DFT results

PBEsol+SOC predicts that tetragonal Al2 Fe3 Ti1 (space group P4/mmm, #123) (-1.2% biaxial strain in the (001) plane) has an electronic density of states near the Fermi level (within about 0.2 eV) of 0.977 states/eV per atom, a maximum spin magnetic moment on a single atom of 0.930 μ_B and a maximum absolute site-resolved orbital moment m_orb of 0.051 μ_B.
LDA gives BaPd2Sb2 (space group I4/mmm) (+2.4% uniaxial strain along [100]) an electronic density of states near the Fermi level (within about 0.2 eV) of 0.400 states/eV per atom, an E(ε) − E(0) of 4.397 meV atom⁻¹ and a σ_uniaxial (tensile > 0) of 2.439 GPa.
r²SCAN gives orthorhombic Hf1 La2 Pt4 Ti2 Zr1 (space group C222, #21) (on the lattice of La2Sc2HfZrPt4) an electronic density of states near the Fermi level (within about 0.2 eV) of 0.809 states/eV per atom, a G_Hill of 35.50 GPa, a Hill-averaged Young's modulus of 95.20 GPa, a Poisson's ratio from the Hill-averaged bulk and shear moduli of 0.341, a longitudinal sound velocity vl (polycrystalline) of 3.784 km/s and an isotropic aggregate VS of 1.859 km/s.
LDA gives CoRh (space group P-3m1) an electronic density of states near the Fermi level (within about 0.2 eV) of 1.333 states/eV per atom, an average vF of 3.055 10⁵ m/s, a spin polarization around the Fermi energy of 14.75 % and a maximum spin magnetic moment on a single atom of 1.631 μ_B.